Simulation summary

- monoclinic MnCoLa₂O₆: r²SCAN+U elastic stiffness constant C11 287 GPa, elastic stiffness constant C12 122 GPa, elastic stiffness constant C13 134 GPa, elastic stiffness constant C22 235 GPa, elastic stiffness constant C23 98.8 GPa, elastic stiffness constant C33 267 GPa
- F-Sm₂Si₂O₇: r2SCAN elastic stiffness constant C11 174 GPa, elastic stiffness constant C12 63.4 GPa, elastic stiffness constant C13 45.6 GPa, elastic stiffness constant C22 178 GPa, elastic stiffness constant C23 74.5 GPa, elastic stiffness constant C33 178 GPa
- Zn₃PdCa₂ [R3̄m, #166]: r2SCAN elastic stiffness constant C11 100 GPa, elastic stiffness constant C12 47.7 GPa, elastic stiffness constant C13 45.8 GPa, elastic stiffness constant C33 119 GPa, elastic stiffness constant C44 34.1 GPa, elastic stiffness constant C14 7.7 GPa
- NH₄TcO₄ [I4₁/a, #88]: r²SCAN+rVV10 elastic stiffness constant C16 -4.9 GPa
- BaAg2Te2 [P-1]: r²SCAN+rVV10 elastic stiffness constant C44 15.0 GPa, elastic stiffness constant C55 26.3 GPa, elastic stiffness constant C66 9.6 GPa, elastic stiffness constant C14 -2.0 GPa, elastic stiffness constant C15 6.7 GPa, elastic stiffness constant C16 3.9 GPa
- ScP3O9 [Cc]: r2SCAN elastic stiffness constant C11 117 GPa, elastic stiffness constant C12 27.9 GPa, elastic stiffness constant C13 13.7 GPa, elastic stiffness constant C22 101 GPa, elastic stiffness constant C23 30.7 GPa, elastic stiffness constant C33 76.2 GPa
- La₆AsP₂Se₃ [C2/m, #12]: r²SCAN+rVV10 elastic stiffness constant C46 -11.0 GPa
- ReCe₂C₂ [Pnma, #62]: r2SCAN elastic stiffness constant C11 202 GPa, elastic stiffness constant C12 47.2 GPa, elastic stiffness constant C13 84.1 GPa, elastic stiffness constant C22 234 GPa, elastic stiffness constant C23 51.2 GPa, elastic stiffness constant C33 173 GPa
- MnP₄O₁₂ [P2₁, #4]: r²SCAN+U elastic stiffness constant C44 22.3 GPa, elastic stiffness constant C55 27.7 GPa, elastic stiffness constant C66 35.9 GPa, elastic stiffness constant C15 15.0 GPa, elastic stiffness constant C25 -2.8 GPa, elastic stiffness constant C35 11.3 GPa
- ScLa₃O₆ [Cmc2₁, #36]: r2SCAN elastic stiffness constant C11 186 GPa, elastic stiffness constant C12 71.5 GPa, elastic stiffness constant C13 82.2 GPa, elastic stiffness constant C22 178 GPa, elastic stiffness constant C23 74.7 GPa, elastic stiffness constant C33 243 GPa
- Au₂BaP₄ [Fddd, #70]: r2SCAN elastic stiffness constant C44 4.6 GPa, elastic stiffness constant C55 10.4 GPa, elastic stiffness constant C66 55.1 GPa
- Ru₂TaZrSi₂ [Pm, #6]: r2SCAN elastic stiffness constant C44 134 GPa, elastic stiffness constant C55 124 GPa, elastic stiffness constant C66 125 GPa, elastic stiffness constant C15 1.0 GPa, elastic stiffness constant C25 -4.1 GPa, elastic stiffness constant C35 2.9 GPa
- Mg8Ga2Al [Immm]: r2SCAN elastic stiffness constant C11 92.6 GPa, elastic stiffness constant C12 40.1 GPa, elastic stiffness constant C13 15.2 GPa, elastic stiffness constant C22 56.6 GPa, elastic stiffness constant C23 39.7 GPa, elastic stiffness constant C33 87.5 GPa
- ScYLa₂P₄ [P2/m, #10]: r2SCAN elastic stiffness constant C11 154 GPa, elastic stiffness constant C12 44.3 GPa, elastic stiffness constant C13 55.1 GPa, elastic stiffness constant C22 150 GPa, elastic stiffness constant C23 55.6 GPa, elastic stiffness constant C33 138 GPa
- CrOF [P2₁/c, #14]: r²SCAN+U elastic stiffness constant C11 267 GPa, elastic stiffness constant C12 117 GPa, elastic stiffness constant C13 109 GPa, elastic stiffness constant C22 206 GPa, elastic stiffness constant C23 140 GPa, elastic stiffness constant C33 278 GPa
- La8Ir5Cu [I-4]: r2SCAN elastic stiffness constant C11 103 GPa, elastic stiffness constant C12 41.9 GPa, elastic stiffness constant C13 47.9 GPa, elastic stiffness constant C33 108 GPa, elastic stiffness constant C44 13.5 GPa, elastic stiffness constant C66 8.3 GPa